We ran r2SCAN on an O vacancy with added 2 H near the interface of amorphous HfO2 on amorphous InGa3Zn2O8 (6.3 Å into the amorphous InGa3Zn2O8 from interface 1) (remark: one site in one model; a nearby site is lower; a lower state of another sort isn't counted; a lower structure may be missing; the passivant doesn't stay bonded at the defect; the defect moves or rebonds away from this site; includes a wider rearrangement of the stack; not checked against measurements) and found that its binding energy relative to 2 separated H interstitials 4.9 Å deep in amorphous InGa3Zn2O8 (positive for binding), with the Fermi level at the a-InGa3Zn2O8 VBM is -0.39 eV and its Eb (positive = bound) vs. 2 isolated interstitial H atoms 4.9 Å into a-InGa3Zn2O8, EF at midgap of a-InGa3Zn2O8 is -0.39 eV.